DFT results

When tetragonal Fe5Co2Pt2Ni (P4mm, no. 99) is calculated with r2SCAN, the energy of formation is -0.21 eV/atom.
We ran SevenNet-l3i5 (machine-learned potential) on the trigonal Ba2Ag(10-10) surface (P-3m1, no. 164) (slab thickness = 12.3 Å) and found that its surface energy is 0.19 J/m2.
We ran r2SCAN+D3(BJ)-ATM on Al substituting for Mo in a sheet of MoTe2 (1 in 12) and found that its substitution energy is 2.12 eV.
We ran HSE06 on the trigonal RbMnVCl6(11-20) surface (P312, no. 149) (slab thickness = 12.6 Å) and found that its electron affinity is 4.94 eV.
When monoclinic Ba2Ag5BiS6 (C2/m, no. 12) is calculated with DD-RSH-CAM, the calculated widest gap near the Fermi level is 2.457 eV and the calculated gap between filled and empty levels is 2.457 eV.
When a neutral Ge vacancy defect (Vac_Ge) in orthorhombic NaAuGe (Imm2, no. 44) (supercell size: 24 atoms, reference: pure elements) is calculated with r2SCAN, the defect formation energy is 1.34 eV.
We ran HSE12s on the (10-10) surface of TiMoSi (P-62m) (5.9 Å film) and found that its density of states within about 0.2 eV of the Fermi level is 0.626 states/eV per atom.
When rhombohedral Cd6SO5 (R3, no. 146) is calculated with MACE-MPA-0 (machine-learned potential), the shear modulus (Hill average) is 17.34 GPa, the Young's modulus (Hill average) is 48.51 GPa, the highest zone-centre vibration of the computed cell is 427.9 cm⁻¹, the energy of mixing from CdO and CdS in the P63mc structure is 19.88 meV/atom, the Poisson's ratio (Hill average) is 0.399 and the longitudinal speed of sound in a polycrystal is 4.146 km/s.
When tetragonal Co2Ni3Cu2 (I4mm, no. 107) is calculated with PET-OMat-S (machine-learned potential), the lowest optical phonon at the zone centre (negative if imaginary) is 86.21 cm⁻¹.
We ran HSE06 on the (010) surface of Li2S (Pnma) (7.5 Å film) and found that its electron affinity is 1.44 eV.
When substitutional Sn on the Al site (Sn_Al) in monoclinic CoPtNiAl (Cm, no. 8) (1 out of 9) is calculated with r2SCAN+rVV10 (remark: doubtful: it includes the strain energy of another functional's geometry), the substitution energy is 1.74 eV.
We ran HSE06 on cubic ScHfIrCu (F-43m, no. 216) (remark: doubtful: it includes the strain energy of another functional's geometry) and found that its energy of formation is -0.73 eV/atom.
When the tetragonal In2Ga2AlAs5(100) surface (I-4m2, no. 119) (slab thickness = 8.2 Å) is calculated with vdW-DF3-opt1, the ionization energy is 5.08 eV.
When Mn2CoSn3 (Cmmm) is calculated with PBEsol, the density of states within about 0.4 eV of the Fermi level is 0.747 states/eV per atom, the spin polarisation near the Fermi level is -42.70 % and the largest spin moment on one atom is 2.227 μB.
We ran PET-OMat-S (machine-learned potential) on a neutral Cu vacancy defect (Vac_Cu) in cubic LiCu3MnSe4 (P-43m, no. 215) (supercell size: 36 atoms, reference: pure elements) and found that its defect formation energy is 0.67 eV.
When V substituting for Cr in CrO2F2 (P21/c) (1 in 8) is calculated with HSE06 (remark: doubtful: it includes the strain energy of another functional's geometry), the substitution energy is -1.84 eV.